DFT results

1. CuYSrS2Se in Cmcm: PET-OMat-S (machine-learned potential) lowest zone-centre optic mode frequency (negative when imaginary) 32.35 1/cm
2. Cd3SbI3 in Pm-3m: PET-OMat-S (machine-learned potential) lowest zone-centre optic mode frequency (negative when imaginary) 11.86 1/cm
3. BiCdP in C2: PET-OMat-S (machine-learned potential) lowest zone-centre optic mode frequency (negative when imaginary) 36.11 1/cm
4. TaHfCSi in R3m: SevenNet-l3i5 (machine-learned potential) lowest zone-centre optic mode frequency (negative when imaginary) 100.2 1/cm